We ran GFN1-xTB (tight binding) on Al₂PAs (P-4m2) and found that its C44 is 44.14 GPa, its ν_VRH is 0.291, its calculated Vickers hardness (empirical relation) is 5.054 GPa, its polycrystalline longitudinal sound velocity is 6.060 km/s, its transverse sound velocity v_t of the polycrystalline aggregate is 3.289 km/s and its Debye temperature from elastic constants is 393.2 K.